Computed values

compound	symmetry	functional	lowest photon energy with direct absorption coefficient α_dir ≥ 1 μm⁻¹ [eV]	calculated absorption onset energy minus bandgap [eV]	lowest photon energy with direct absorption coefficient α_dir ≥ 10 μm⁻¹ [eV]	589 nm absorption coefficient due to k-conserving transitions [per μm]	ideal solar conversion efficiency of a 0.5 micron thick PV cell without phonon-assisted absorption [%]
Sr3CaBr8	R-3m	r2SCAN+rVV10 shifted to the HSE06 gap	5.74	0.27	6.28	0.00	0.0
KHg2InF8	P-1	r2SCAN shifted to the HSE06 gap	4.43	0.54	5.57	0.00	0.0
C21H25NO6	P1	r2SCAN+rVV10 shifted to the HSE06 gap	4.35	0.00	4.36	0.00	0.0
FeNbO3F	P21/m	r2SCAN+U shifted to the HSE06 gap	3.28	0.53	4.29	0.00	1.8